## the gas-phase reaction IrCl(CO)3 → IrCl(CO)2 + CO
r²SCAN-D4//PBE0-D3(BJ) results
remark: not checked against measurements
molar enthalpy of reaction at 298 K: 149.9 kJ/mol

## the gas-phase reaction ZrCp2Cl2 + H2O → ZrCpCl2(OH) + CpH
ωB97M(2)//PBE0-D3(BJ) results
remark: not checked against measurements
reaction enthalpy change, ΔH_rxn (298 K): 36.9 kJ/mol

## gas-phase abstraction MoH2Cp2 + NH2 → MoHCp2 + NH3
ωB97M-V//ωB97X-D3(BJ) results
remark: this method missed its lab check on transition metals' reaction enthalpies
enthalpy change from reactants to products at 298 K: -170.4 kJ/mol
ΔrG(100 °C, 1 bar): -173.3 kJ/mol
ΔrG(200 °C, 1 bar): -173.6 kJ/mol
ΔrG(300 °C, 1 bar): -173.9 kJ/mol
ΔrG(400 °C, 1 bar): -174.0 kJ/mol

## gas-phase reaction MoHI2 → MoI + HI
r²SCAN-D4//PBE0-D3(BJ) results
remark: not checked against measurements
reaction enthalpy change, ΔH_rxn (298 K): 200.4 kJ/mol

## gas-phase reaction Ru(acac)2(CO)2 + H2 → RuH(acac)(CO)2 + Hacac, acac: acetylacetonato
ωB97M-V//PBE0-D3(BJ) results
remark: not checked against measurements
reaction enthalpy change, ΔH_rxn (298 K): 61.2 kJ/mol
ΔGr at 298 K and 1 bar: 34 kJ/mol
ΔGr at 500 K and 1 bar: 13 kJ/mol
ΔGr at 700 K and 1 bar: -6 kJ/mol

## gas-phase reaction Al(EtCp)(CH3)2 → Al(CH3)3 + cyclo[C(CH2)CHCHCHCH]
CCSD(T)//PBE0-D3(BJ) results
remark: not checked against measurements
molar enthalpy of reaction at 298 K: 142.4 kJ/mol

## the gas-phase reaction WOF4 + NH3 → WOF3(NH2) + HF
ωB97M(2)//PBE0-D3(BJ) results
remark: not checked against measurements
reaction enthalpy change, ΔH_rxn (298 K): 53.9 kJ/mol

## gas-phase reaction AsH2(iBu) → AsH3 + Me2C=CH2
CCSD(T)//PBE0-D3(BJ) results
remark: not checked against measurements
reaction enthalpy change, ΔH_rxn (298 K): 76.4 kJ/mol

## O-transfer channel of the gas-phase VOCl3 + CO reaction leading to VCl3 + CO2
PW6B95-D3(BJ)//ωB97X-D3(BJ) results
remark: the same calculation in ωB97M-V missed its lab check on transition metals' reaction enthalpies
enthalpy change from reactants to products at 298 K: -58.9 kJ/mol

## gas-phase reaction Al(CH3)ClI → AlCl + CH3I
optB88-vdW//PBE0-D3(BJ) results
remark: not checked against measurements
molar enthalpy of reaction at 298 K: 237.0 kJ/mol

## gas-phase reaction Ir(MeCp)(cod) → Ir(cyclo[CH2CH2CHCHCH2CHCHCH])(MeCp) + H, cod: 1,5-cyclooctadiene
r²SCAN-D4//PBE0-D3(BJ) results
remark: not checked against measurements
molar enthalpy of reaction at 298 K: 359.4 kJ/mol

## gas-phase ligand exchange Ru(Me-amd)2(CO)2 + Al(CH3)3 → Ru(Me-amd)(CH3)(CO)2 + Al(Me-amd)(CH3)2, Me-amd: N,N'-dimethylacetamidinate
PW6B95-D3(BJ)//ωB97X-D3(BJ) (ωB97X-V for some structures) results
remark: not checked against measurements
enthalpy change from reactants to products at 298 K: -68.3 kJ/mol

## gas-phase reaction CH3CH2NHCH3 → CH3NHCH2 + CH3
optB88-vdW//PBE0-D3(BJ) results
molar enthalpy of reaction at 298 K: 321.8 kJ/mol

## the gas-phase silylation Ru(C2H5)Cp(CO)2 + SiH4 → Ru(C2H5)(SiH3)(CO)2 + CpH
ωB97M-V//ωB97X-D3(BJ) (ωB97X-V for some structures) results
remark: not checked against measurements
enthalpy change from reactants to products at 298 K: 140.5 kJ/mol
ΔrG(100 °C, 1 bar): 123.3 kJ/mol
ΔrG(200 °C, 1 bar): 118.5 kJ/mol
ΔrG(300 °C, 1 bar): 113.8 kJ/mol
ΔrG(400 °C, 1 bar): 109.0 kJ/mol

## the gas-phase ligand exchange RhH(CO)4 + SiH2Cl2 → RhCl(CO)4 + SiH3Cl
PBE0-D3(BJ)//ωB97X-D3(BJ) results
remark: not checked against measurements
enthalpy change from reactants to products at 298 K: 93.6 kJ/mol

## gas-phase reaction NbF3 → NbF2 + F
ωB97M(2)//PBE0-D3(BJ) results
remark: not checked against measurements; a ground state's spin is unsure
molar enthalpy of reaction at 298 K: 547.6 kJ/mol